{"formula": "the gas-phase ion-pair formation e⁻ + WF(OH) → WF⁺ + OH⁻ + e⁻", "xc": "r2SCAN-D4//ωB97X-D3(BJ)", "remark": "not checked against measurements; a ground state's spin is unsure", "thermochemical onset at 0 K [eV]": 11.43}
{"formula": "TaH2 + Cl⁻ channel of DEA to gaseous TaH2Cl", "xc": "ωB97M-V//ωB97X-D3(BJ)", "remark": "not checked against measurements; a ground state's spin is unsure", "thermochemical onset at 0 K [eV]": 1.68}
{"formula": "gas-phase OH⁺ formation via e⁻ + AlF(OH) → AlF + OH⁺ + 2e⁻", "xc": "CCSD(T)//ωB97X-D3(BJ)", "remark": "not checked against measurements", "thermochemical onset at 0 K [eV]": 16.22}
{"formula": "gas-phase dissociative electron attachment e⁻ + LaH(OMe)2 → LaH(OMe) + OCH3⁻", "xc": "r2SCAN-D4//ωB97X-D3(BJ)", "remark": "not checked against measurements", "thermochemical onset at 0 K [eV]": 3.13}
{"formula": "gas-phase ion-pair formation e⁻ + GaCl2(StBu) → GaCl2⁻ + StBu⁺ (rearranged) + e⁻", "xc": "PBE0-D3(BJ)//ωB97X-D3(BJ)", "remark": "not checked against measurements", "thermochemical onset at 0 K [eV]": 6.60}
{"formula": "gas-phase dissociative electron attachment e⁻ + MoO(NMe2) → Mo(NMe2)⁻ + O", "xc": "r2SCAN-D4//ωB97X-D3(BJ)", "remark": "not checked against measurements", "thermochemical onset at 0 K [eV]": 6.38}
{"formula": "gas-phase dissociative electron attachment e⁻ + EtCOMe → CH3CH2CO + CH3⁻", "case": "parent molecule: 2-butanone", "xc": "B2GP-PLYP-D3(BJ)//ωB97X-D3(BJ)", "remark": "not checked against measurements", "thermochemical onset at 0 K [eV]": 3.51}
{"formula": "gas-phase dissociative ionization e⁻ + SnMe(OMe) → SnMe + OCH3⁺ (rearranged) + 2 e⁻", "xc": "B2GP-PLYP-D3(BJ)//ωB97X-D3(BJ)", "remark": "not checked against measurements", "thermochemical onset at 0 K [eV]": 10.59}
{"formula": "the gas-phase dissociative ionization e⁻ + SeO2Br2 → SeO2Br + Br⁺ + 2 e⁻", "xc": "PBE0-D3(BJ)//ωB97X-D3(BJ)", "remark": "not checked against measurements", "thermochemical onset at 0 K [eV]": 13.24}
{"formula": "gas-phase dissociative electron attachment e⁻ + SbCl2(NHMe) → SbCl2⁻ + NHMe", "xc": "B2GP-PLYP-D3(BJ)//ωB97X-D3(BJ)", "remark": "not checked against measurements; a ground state's spin is unsure", "thermochemical onset at 0 K [eV]": 0.83}
{"formula": "PO2 + Cl⁻ channel of DEA to gaseous PO2Cl", "xc": "CCSD(T)//ωB97X-D3(BJ)", "remark": "not checked against measurements", "thermochemical onset at 0 K [eV]": -0.09}
{"formula": "the gas-phase dissociative ionization e⁻ + COBr → CBr⁺ + O + 2 e⁻", "xc": "r2SCAN-D4//ωB97X-D3(BJ)", "remark": "not checked against measurements", "thermochemical onset at 0 K [eV]": 16.60}